Calculated properties

At the CHGNet 0.3.0 (machine-learned potential) level, rhombohedral Si2GeSn in R3m (-1% uniaxial strain parallel to [11-20]) (remark: doubtful: it relaxed to a cell whose proportions differ from the given one's by over 8%) shows a mean atomic volume of 24.5 Å³ per atom.